Computed values

HSE06 hybrid DFT predicts that a vacancy of Hf in HfO2 (space group Pca21) (net spin 0 μB at charge -2 and 1 μB at charge -3, in a metastable form at charge -3) (remark: a lower electronic state was found; one charge is never the lowest (negative U); one vibration describes it poorly; such barriers missed their lab check, and real ones can be far lower) has a classical h⁺ capture barrier (CCD curve crossing, q_initial = -3) of 0.31 eV.

CCSD(T)//ωB97X-D3(BJ) predicts that ZrOI⁻ formation by electron attachment to gas-phase ZrOI2 with loss of a neutral iodine atom (remark: not checked against measurements; includes a large, rough spin-orbit shift) has a thermodynamic energy threshold E_thr at 0 K of 1.87 eV.

GGA-PBEsol gives a cluster of 2 Ni atoms on a single layer of 1T-HfS2 (lowest-energy structure found, unreacted with the surface) (remark: the same calculation in r2SCAN+rVV10 missed its lab check; a cluster changed between flat and heaped in this method) an energy released per atom when isolated adatoms aggregate into the cluster (positive if exothermic) of -0.46 eV, a binding energy of one atom to the rest of the adsorbed cluster, relative to an isolated adatom (positive if bound) of -0.91 eV, an energy per metal atom referenced to the bulk phase of the metal of 0.67 eV and an E_bind per atom, free-atom reference (positive = stable) of 4.79 eV.

rev-vdW-DF2 predicts that the reaction SiHF2* → SiHF* + F* on Rh(211) (remark: not checked against measurements) has a ΔE of reaction with adsorbates at infinite separation of -0.07 eV.

GGA-PBEsol predicts that zinc blende GaN with Mg on 16.7% of the cation sites and Ti on 16.7% of the cation sites (stress-free, one quasi-random Ga32Mg8Ti8N48 cell) (remark: not checked against measurements) has an energy relative to the wurtzite phase of 13.2 meV per formula unit.

HSE06 hybrid DFT gives a vacant P site in zincblende InP (space group F-43m, No. 216) (charge state 0, S = 1/2, approximately D_2d symmetry) (remark: this charge is never the stable one; a mean over unlike nuclei or directions) a total indium spin population of 0.61 electrons and a total phosphorus spin population of 0.40 electrons.

HSE06 on r2SCAN+rVV10 geometries predicts that h-BN-like AlN with 33.3% Dy substitution on the cation sublattice, layers constrained to be planar (cell and ions relaxed to zero stress, single Al32Dy16N48 SQS cell) (remark: not checked against measurements) has an energy relative to the wurtzite phase of 221.5 meV per formula unit.

HSE06 ΔSCF gives a Si atom (bonded to 4 O at 1.59 to 1.62 Å; 3.4 Å from the defect's centre; 2.4 Å into the amorphous SiO2 from the interface) at interstitial H (charge -1; 0.1 Å into the Si from the interface) in a stack of SiO2 on Si(110) (remark: atoms' shifts narrowly missed their lab check; one small model of the interface; the frozen core made Si's shifts 12% too large in test molecules; includes this model's interface dipole) a Si 2p core-level shift relative to the mean binding energy inside defect-free Si of 2.68 eV.